Calculated properties

Calculations on monoclinic Na2HOCl in P21/m, no. 11 with r2SCAN yield a mean bond length at the Cl site for 7-fold coordination of 2.788 Å.